At the DFT-r2SCAN level, a Ga atom (bonded to 4 O; 1.53 Å from the defect) at an O vacancy (charge 0; the missing O was bonded to 3 Ga; nearest metals Ga at 1.5 Å, Ga at 1.6 Å, Ga at 2.6 Å, In at 3.1 Å and Ga at 3.4 Å) in amorphous In-Ga mixed oxide with a molar In-to-Ga ratio of 1:2 (remark: such values missed their lab check; a learned potential made the glass) shows a ⁷¹Ga QCC (C_Q) of -9.1 MHz and a η (EFG) of 0.27.
At the LAK on r2SCAN geometries level, a Ga atom (bonded to 4 O; 3.59 Å from the defect) at an O vacancy holding two H (charge 0; as two H on metals; the missing O was bonded to 3 Ga; nearest metals Ga at 1.7 Å, Ga at 2.1 Å, Ga at 2.9 Å, Ga at 3.2 Å and Ga at 3.5 Å) in Ga2O3 in the amorphous state (remark: such values missed their lab check; a learned potential made the glass) shows a ⁷¹Ga QCC (C_Q) of -12.2 MHz.
At the DFT-r2SCAN level, a Ga atom (bonded to 4 O; to 5 O without the defect; 3.89 Å from the defect) at an O vacancy with one H 2.7 Å away (charge -1; as H on metal; the missing O was bonded to 2 In and 1 Ga; the metals nearest to the vacant site are In at 1.5 Å, Ga at 1.7 Å, In at 2.9 Å, Zn at 3.2 Å and In at 3.3 Å) in amorphous phase of In-Ga-Zn-O with 3:1:1 cation stoichiometry (remark: such values missed their lab check; a learned potential made the glass; metals trap two of the electrons, and in HSE06 such forms are almost never as stable as charge +1; includes a lasting rearrangement of the glass) shows a ⁷¹Ga QCC (C_Q) of -27.6 MHz and a η (EFG) of 0.45.
According to HSE06 on r2SCAN geometries, a Ga atom (bonded to 4 O at 1.81 to 1.87 Å) (the 2nd highest in coupling of 3 such) in amorphous In-Ga-Zn oxide (In:Ga:Zn = 1:4:1) (defect-free, quenched sample 6) (remark: such values missed their lab check; a learned potential made the glass; the sign means little, as η is near 1) has a ⁷¹Ga QCC (C_Q) of -11.6 MHz.
According to DFT-r2SCAN, a Ga atom (bonded to 4 O at 1.81 to 1.89 Å) in amorphous In-Ga mixed oxide with a molar In-to-Ga ratio of 3:1 (defect-free, melt-quenched sample 8) (remark: such values missed their lab check; a learned potential made the glass) has a ⁷¹Ga QCC (C_Q) of -17.7 MHz and a η (EFG) of 0.50.
According to DFT-r2SCAN, a Ga atom (bonded to 4 O; 3.68 Å from the defect) at an O vacancy holding two H (charge 0; as two H on metals; the missing O was bonded to 3 Ga; nearest metals Ga at 1.9 Å, Ga at 1.9 Å, Ga at 2.1 Å, Ga at 3.1 Å and Ga at 3.6 Å) in amorphous In-Ga mixed oxide with a molar In-to-Ga ratio of 1:5 (remark: such values missed their lab check; a learned potential made the glass) has a ⁷¹Ga QCC (C_Q) of 28.3 MHz and a η (EFG) of 0.87.
At the HSE06 on r2SCAN geometries level, a Ga atom (bonded to 4 O at 1.80 to 1.90 Å) in amorphous Ga-Zn mixed oxide with a molar Ga-to-Zn ratio of 1:1 (defect-free, melt-quenched sample 5) (remark: such values missed their lab check; a learned potential made the glass) shows a ⁷¹Ga QCC (C_Q) of 16.3 MHz.
At the HSE06 on r2SCAN geometries level, a Ga atom (bonded to 4 O; 3.49 Å from the defect) at an O vacancy holding two H (charge +2; as one H on metal and a hydroxyl; the missing O was bonded to 2 In, 1 Ga and 1 Zn; nearest metals Zn at 2.0 Å, In at 2.2 Å, In at 2.3 Å, Ga at 2.5 Å and In at 3.4 Å) in amorphous In-Ga-Zn oxide (In:Ga:Zn = 1:2:1) (remark: such values missed their lab check; a learned potential made the glass) shows a ⁷¹Ga QCC (C_Q) of 6.1 MHz.
According to LAK on r2SCAN geometries, a Ga atom (with a share of the trapped electrons; neighbours O at 1.87, 1.88 and 1.97 Å; nearest metal In at 2.67 Å; 1.79 Å from the defect) at an O vacancy holding one H (charge -1; as H on metal; the missing O was bonded to 1 In and 2 Ga; nearest metals In at 1.8 Å, Ga at 1.8 Å, Ga at 2.4 Å, Zn at 2.8 Å and In at 2.9 Å) in amorphous In-Ga-Zn oxide (In:Ga:Zn = 2:3:1) (remark: such values missed their lab check; a learned potential made the glass; metals trap two of the electrons, and in HSE06 such forms are almost never as stable as charge +1) has a ⁷¹Ga QCC (C_Q) of 19.1 MHz and a η (EFG) of 0.52.
At the DFT-r2SCAN level, a Ga atom (bonded to 4 O; 3.96 Å from the defect) at interstitial H (charge -1; as H on metal; nearest metals Zn at 1.6 Å, Ga at 1.7 Å, Ga at 3.0 Å, Ga at 3.1 Å and Ga at 3.6 Å) in amorphous Ga-Zn mixed oxide with a molar Ga-to-Zn ratio of 5:1 (remark: such values missed their lab check; a learned potential made the glass; usually not the lowest form at this charge) shows a ⁷¹Ga QCC (C_Q) of -22.7 MHz and a η (EFG) of 0.73.
According to LAK on r2SCAN geometries, a Ga atom (bonded to 4 O; 3.21 Å from the defect) at an O vacancy (charge 0; the missing O was bonded to 1 In and 2 Ga; nearest metals In at 1.5 Å, Ga at 1.9 Å, In at 3.2 Å, Ga at 3.2 Å and Ga at 3.4 Å) in amorphous In-Ga mixed oxide with a molar In-to-Ga ratio of 2:1 (remark: such values missed their lab check; a learned potential made the glass; includes a lasting rearrangement of the glass) has a ⁷¹Ga QCC (C_Q) of 17.0 MHz.
At the DFT-r2SCAN level, a Ga atom (bonded to 5 O; 3.99 Å from the defect) at an O vacancy holding one H (charge +1; as H on metal; the missing O was bonded to 1 Ga and 2 Zn; nearest metals Ga at 1.8 Å, Zn at 1.9 Å, Zn at 2.1 Å, Zn at 2.9 Å and Ga at 3.3 Å) in amorphous phase of In-Ga-Zn-O with 2:1:3 cation stoichiometry (remark: such values missed their lab check; a learned potential made the glass) shows a ⁷¹Ga QCC (C_Q) of 17.7 MHz and a η (EFG) of 0.62.